Compound, Symmetry, Method, V/N [Å³ per atom]
MgTi, "P4/nmm, no. 129", r²SCAN, 19.6